First-principles data

wolframite-type magnesium molybdate, Ru replacing Mg, 1/4 substitution
functional: r²SCAN
ΔE_sub: 5.27 eV